First-principles data

PBEsol run on interstitial O at the asymmetric 35.4° grain boundary (1 -4 1)/(-11 -4 5) (Σ27) in fcc Ir, site ranked 1 of 123 from the most stable by a learned potential, 1.06 solute atoms per nm² (remark: not checked against measurements) finished: ΔE_seg (reference: solute at its most stable site in bulk Ir, negative = favourable) = -2.90 eV
r2SCAN run on Zn hopping along the Ir/TiN coincidence interface (Ir(111) ∥ TiN(111), Ti-terminated), 16:13 supercell match, relative rotation 13.9°, with the strain (0.8% and 0.8%) applied to TiN (remark: this method missed its lab check; an idealized interface; metastable, as the host can rebuild around the defect) finished: solute segregation energy from the preferred site in bulk iridium (negative for binding) = -0.20 eV